Computed values

monoclinic Pd-Ag-Au compound Pd$_2$AgAu in P2/m, no. 10
functional: HISS
density of states within about 0.4 eV of the Fermi energy: 0.337 states/eV per atom
E$_{mix}$ (ref. PdAg and PdAu, both R-3m): -16.59 meV/atom

cubic ordered PtAl$_{0.75}$Ga$_{0.25}$Ge in P-43m, no. 215
functional: GGA-PBEsol
E$_{form}$: -0.63 eV atom⁻¹

orthorhombic In$_2$SiO$_5$ in Cmcm, no. 63
functional: GGA-PBEsol
lowest q = 0 optical phonon frequency ν$_{opt}$ (minus sign if imaginary): -189.6 cm-1
ε$_∞$ (isotropic average): 4.075
static refractive index n(0) averaged over directions: 2.019

tetragonal scandium zirconium indium nitride (Sc$_2$ZrInN) in P4/mmm, no. 123
functional: GGA-PBEsol
density of states within about 0.4 eV of the Fermi energy: 0.529 states/eV per atom
highest Γ-point phonon frequency of the simulation cell: 523.8 cm-1

tetragonal ordered CaSn$_{0.5}$Ge$_{0.5}$As$_2$ in I-4, no. 82
functional: GGA-PBEsol
remark: doubtful
ε(0): 26.7

LaHAt2 in P6_3/mmc, No. 194
functional: rVV10
lowest q = 0 optical phonon frequency ν$_{opt}$ (minus sign if imaginary): 14.90 cm-1

rhombohedral zirconium chromium nitride (Zr$_2$CrN) in R-3m, no. 166
functional: WC
net magnetic moment μ: 0.79 μB/atom

2H delafossite YCuO$_2$
functional: GGA-PBEsol
E$_{form}$: -2.45 eV atom⁻¹

W5Mo3 in P-4m2
functional: PET-MAD-S 1.6 (machine-learned potential)
C$_{44}$: 68.76 GPa
ν$_{VRH}$: 0.323
v$_L$ (polycrystal): 4.731 km/s
isotropic aggregate V$_S$: 2.417 km/s
elastic Debye temperature θ$_D$: 319.6 K

kesterite Cu2ZnGeS4 in I-4, +1% biaxial strain in the (100) plane
functional: PET-OMAD-S+D3(BJ) (machine-learned potential)
ΔE vs. the undeformed cell: 0.947 meV/atom
average in-plane normal stress (+ tensile, − compressive): 0.855 GPa

ScSb in P63/mmc
functional: GGA-PBEsol
phonon-limited basal-plane resistivity at 300 K: 15.55 μΩ·cm
e-ph resistivity at 300 K (I ∥ c): 25.93 μΩ·cm
electron-phonon coupling strength λ: 0.103
electronic mean free path ℓ at 300 K: 23.52 nm

orthorhombic Hf-Ga compound HfGa$_5$ in Cmmm, no. 65
functional: GGA-PBEsol
atomic volume: 16.9 Å³/atom

monoclinic Na$_4$H$_2$ClBr in P2/m, no. 10, at 6 gigapascals
functional: MN15
calculated minimum direct energy gap: 6.715 eV

tetragonal Ca$_3$BiBrCl$_2$ in P4/mmm, no. 123
functional: r2SCAN+D4
ε$_∞$ (isotropic average): 4.452
static refractive index n(0) averaged over directions: 2.110
double refraction (n$_e$ − n$_o$): -0.051

CdHg2Zn2Se5 in R3m, +2.4% biaxial strain in the (0001) plane
functional: GGA-PBEsol
ΔE vs. the undeformed cell: 8.209 meV/atom
average in-plane normal stress (+ tensile, − compressive): 2.073 GPa

orthorhombic W-Ni compound WNi$_2$ in Immm, no. 71, (001) in-plane biaxial strain of +1%
functional: r2SCAN meta-GGA
lowest q = 0 optical phonon frequency ν$_{opt}$ (minus sign if imaginary): 134.1 cm-1